Computed values

r²SCAN+D3(BJ) predicts that ordered Hf0.25Zr0.75S0.75Se1.25 (#156) has a bulk modulus of 36 GPa. SevenNet-0 (machine-learned potential) predicts that In5AlAs6 (#146) has a bulk modulus of 46 GPa.